Compound, Space group, Case, Functional, Remark, Result
amorphous InGaZnO_x (In/Ga/Zn molar ratio 3/2/1), -, "O atom (bonded to 2 In and 1 Ga; 2.80 Å from the defect) at interstitial H (charge +1; as a hydroxyl; nearest metals In at 2.6 Å, In at 2.6 Å, Ga at 2.6 Å, Ga at 2.7 Å and In at 3.0 Å)", r2SCAN, "not checked against measurements; a learned potential made the glass; without the cell's charged background, about 0.2 eV higher per unit of positive charge; with the core hole its sign may differ", O 1s BE shift (initial state only) vs. mean O BE of the defect-free film -0.20 eV; change in the atom's initial-state O 1s binding energy on introducing the defect 0.20 eV
c-In2O3, -, "palladium at the indium position, charge 0, spin 1/2, on the In site with 6 O at a mean 2.18 Å, about Ci symmetry, nucleus: In with 6 O at 2.12 to 2.23 Å, 3.81 Å from the atom with the most spin, mean of 2 alike", DD-PBE0 on HSE06 geometries, the isotropic part lacks core polarization, ¹¹⁵In isotropic hyperfine constant 7.59 MHz; b(¹¹⁵In) (A∥ = a + 2b) 0.41 MHz
NH2 adsorbed on the Ru(0001) surface precovered with 5.9 × 10^14 CH3/cm², -, in-plane cell area 1.02 nm², rev-vdW-DF2, this method missed its lab check on clean surfaces, formation energy with NH3(g) and H2(g) as reference states -0.49 eV; ΔE_ads relative to the clean surface (positive = weaker adsorption) 0.26 eV
amorphous InGaZnO4, -, "Zn atom (bonded to 5 O; to 4 O without the defect; 3.17 Å from the defect) at an O vacancy holding one H (charge -1; as H on metal; the missing O was bonded to 2 Ga and 1 Zn; nearest metals Ga at 1.4 Å, Zn at 1.9 Å, Ga at 2.3 Å, Ga at 3.0 Å and Zn at 3.4 Å)", LAK on r2SCAN geometries, "such values missed their lab check; a learned potential made the glass; it may ionize in a larger cell; metals trap two of the electrons, and in HSE06 such forms are almost never as stable as charge +1", ⁶⁷Zn quadrupolar coupling constant C_Q 20.7 MHz
TiSi, "Pnma, no. 62", "bromine interstitial, ground-state site, Br source gas: Br2", PBEsol on rescaled r2SCAN geometries, "not checked against measurements; the lowest interstitial has a host atom off its site, which may take a high barrier to reach; in the undisturbed crystal it would dissolve less, bind to vacancies more strongly and perhaps move faster; the small cell strains the interstitial, raising its energy", E_sol (no ZPE) 5.97 eV; zero-point-corrected dissolution energy (zero-point term from r²SCAN) 6.00 eV
gaseous MoMeCl, -, name: chloro(methyl)molybdenum, binary-encounter-Bethe (BEB) theory on G0W0 levels//ωB97X-D3(BJ), not checked against measurements, "k_iz (Maxwellian, T_e = 2 eV) 7e-16 m³/s; k_iz (Maxwellian, T_e = 3 eV) 4.7e-15 m³/s; k_iz (Maxwellian, T_e = 5 eV) 2.5e-14 m³/s; k_iz (Maxwellian, T_e = 10 eV) 1.1e-13 m³/s"
am-Ta2O5 with a surface OH concentration of 4.7 per nm², -, "surface O atom (bonded to H and Ta, and to Al of the adsorbate; 2.3 Å below the adsorbate-free surface's top heavy atom) beside the adsorbed product of the step O-H* + O-AlMe2* → (O)2AlMe* + CH4 (earlier: AlMe3 monomer binds at O-H and loses Me as CH4), adsorption density 0.79 nm⁻²", r2SCAN+rVV10, "one small patch, and a learned potential made the glass; the surface is metastable, as it has a lower form; the product may have lower forms", bonded O–H distance 0.96 Å; bonded O–Ta distance 2.21 Å; d(O–Al_ads) 1.82 Å
HfZrO4, Pc, "La on Zr's site next to a vacancy of O, on the O site with 1 Hf + 2 Zr neighbours at a mean 2.11 Å, net spin 1 μB at charge -2 and 0 μB at charge -3", DD-r2SCAN, one charge is never the lowest (negative U); the host also self-traps holes; such values missed their lab check, luminescence band width at 0 K for capture of a hole by the defect with charge -3 0.46 eV